DFT results

According to LAK with a full core hole on r2SCAN geometries, an O atom (neighbours Ga at 1.86 Å (which has 4 O), In at 2.16 Å (6 O), In at 2.16 Å (6 O)) in a-InGaO (In:Ga = 2:1) (no defects, quench no. 1, restructured to lower energy, spectral broadening 1 eV, energy calibration based on the experimental peak position of ZnO) (remark: such values missed their lab check; a learned potential made the glass) has an energy of the 5th of 5 peaks in the oxygen K-edge X-ray absorption spectrum of 546.5 eV. According to r2SCAN with a full core hole, an O atom (neighbours Ga at 1.76 Å (which has 3 O), In at 2.06 Å (6 O), Zn at 2.17 Å (5 O); 3.11 Å from the defect) at an O vacancy (charge +2; the missing O was bonded to 2 In and 2 Ga; nearest metals Ga at 2.4 Å, In at 2.5 Å, Ga at 2.6 Å, In at 2.9 Å and In at 3.6 Å) in amorphous oxide with a metal composition of In:Ga:Zn = 2:3:1 (1 eV line broadening, absolute energy scale set by the measured peak of ZnO) (remark: such values missed their lab check; a learned potential made the glass) has an energy of the 5th of 5 peaks in the oxygen K-edge X-ray absorption spectrum of 545.5 eV. According to r2SCAN with half a core hole, an O atom (neighbours Ga at 1.84 Å (which has 4 O), In at 2.02 Å (4 O), In at 2.32 Å (6 O)) in amorphous oxide with a metal composition of In:Ga:Zn = 1:2:1 (defect-free, melt-quenched sample 6, broadened by 1 eV, energy scale aligned to the experimental peak of ZnO) (remark: such values missed their lab check; a learned potential made the glass) has an energy of the 5th of 5 peaks in the oxygen K-edge X-ray absorption spectrum of 543.3 eV. At the r2SCAN with half a core hole level, an O atom (neighbours Ga at 1.76 Å (which has 4 O), Ga at 1.83 Å (5 O)) in Ga2O3 in the amorphous phase (defect-free, melt-quenched sample 5, broadened by 1 eV, energy scale aligned to the experimental peak of ZnO) (remark: such values missed their lab check; a learned potential made the glass) shows an energy of the 5th of 5 peaks in the oxygen K-edge X-ray absorption spectrum of 547.1 eV.